Computed values

With r²SCAN + SOC, we obtain for C16H14S4 (P21/c) a band gap E_g including spin-orbit coupling (r2SCAN) of 2.03 eV.
Calculations on Ta3S2 (I4/mmm) with r²SCAN+rVV10 yield a plasma energy of 4.62 eV, a Fermi-surface rms average of v_F of 6.28 ×10⁵ m/s, a ρ_0λ product of 15.1 ×10⁻¹⁶ Ω m², a ħω_p,min of 2.02 eV, a maximum Drude plasma frequency of 5.47 eV and an electrical resistivity times electron mean free path (ρ·λ) for transport along the best axis of 10.9 ×10⁻¹⁶ Ω m².
Calculations on NiPtZn (Cm) with r²SCAN yield a theoretical band-gap energy of 0.0 eV.
Calculations on CaIrP2Rh (P3221) with r²SCAN + SOC yield a valence-band spin splitting of 100 meV, a spin splitting Δ_CB of 83 meV and a coefficient α of the linear-in-k spin splitting in the conduction band of 0.91 eV Å.
With r²SCAN+rVV10, we obtain for C8F4N2 (P212121) an electron band mass of 4.20 m_e.
Calculations on Bi2Ca2Pd3 (C2/m) with r²SCAN yield a Pd–Bi nearest-neighbor distance of 2.79 Å, a Pd–Pd nearest-neighbor distance of 2.81 Å and a Ca–Pd nearest-neighbor distance of 3.08 Å.
Calculations on Bi2Mg4N (I4/mmm) with r²SCAN yield an atomic volume of 20 A^3/atom.
Calculations on K3NaZn2Sn2 (Pm) with r²SCAN yield an average partial charge on potassium by Bader partitioning of 0.73 e, an average partial charge on sodium by Bader partitioning of 0.78 e, an average partial charge on zinc by Bader partitioning of -0.25 e and an average partial charge on tin by Bader partitioning of -1.23 e.
Calculations on Tl3BiPu3Se8 (R-3m) with r²SCAN+rVV10 yield a density of states at the Fermi level of 0.74 per eV per atom.
With r²SCAN, we obtain for Pd4Sb3SnSr2 (P-4m2) a reflectance at a wavelength of 450 nm of 21 %, a reflectance at a wavelength of 550 nm of 54 %, a reflectance at a wavelength of 633 nm of 63 % and a reflectance at a wavelength of 650 nm of 63 %.
Calculations on AlInSe4Zn (I-4) with r²SCAN+rVV10 yield an ab-plane effective electron mass of 0.17 m_e and an electron effective mass along c of 0.29 m_e.
Calculations on Ba4Hf3O10 (I4/mmm) with r²SCAN yield a shear elastic modulus of 81.8 GPa, an elastic modulus of 206 GPa, a lateral contraction ratio ν of 0.26, a calculated density of 7.86 g/cc, a K of 143 GPa and an A^U of 0.25.
With r²SCAN + SOC, we obtain for Co2NbIn (Fm-3m) a net spin magnetization of 0.40 T.
Calculations on Au2LaMg2Zn2 (R-3m) with r²SCAN yield a formation energy per atom of -0.5 eV per atom.
Calculations on Ga7Sr2Zn (P-4m2) with r²SCAN yield a formation energy per atom of -0.5 eV per atom.
With r²SCAN+U, we obtain for Li7O12Ti5 (P1) a total magnetic moment per atom of 0.1 μB/atom.
Calculations on Ge4Sr3Zn4 (Immm) with r²SCAN yield an average partial charge on strontium by Bader partitioning of 1.38 e, an average partial charge on zinc by Bader partitioning of -0.05 e and an average partial charge on germanium by Bader partitioning of -0.98 e.
With r²SCAN shifted to the HSE06 gap + SOC, we obtain for CuK5O2Po (P4/mmm) a long-wavelength refractive index of 1.85, an electronic part of the relative permittivity (ε_el) of 3.43, a refractive index at 589 nm of 1.96, a birefringence in the long-wavelength limit of 0.060, a Δn(589 nm) of 0.092 and a threshold energy for direct absorption of 1 per micrometer of 2.71 eV.
Calculations on O4PaV (Cmmm) with r²SCAN yield a total magnetic moment per atom of 0.3 μB/atom.
With r²SCAN, we obtain for Cr3Pd12In (P4/mmm) an occupation n_3d per Cr atom of 4.8, a normalized first moment of the occupied Cr 3d projected density of states about E_F of -1.83 eV, an occupation n_4d per Pd atom of 9.3, a normalized first moment of the occupied Pd 4d projected density of states about E_F of -2.75 eV, an occupation n_5s per In atom of 1.1 and a normalized first moment of the occupied In 5s projected density of states about E_F of -6.02 eV.
With r²SCAN+rVV10, we obtain for Hg2TaBr5 (I4mm) a N(E_F) with SOC of 0.08 per eV per atom.
With r²SCAN, we obtain for Ni5Pt7 (Pmm2) a total magnetic moment per atom of 0.6 μB/atom.
Calculations on Br6Na3Tm (C2) with r²SCAN+rVV10 shifted to the HSE06 gap yield a long-wavelength refractive index of 1.74, an electronic part of the relative permittivity (ε_el) of 3.03, a refractive index at 589 nm of 1.77, a birefringence in the long-wavelength limit of 0.008, a Δn(589 nm) of 0.009 and an Abbe number of 34.
Calculations on NH4Y(SO4)2·H2O (P21/c) with HSE06 yield a theoretical band-gap energy of 7.6 eV.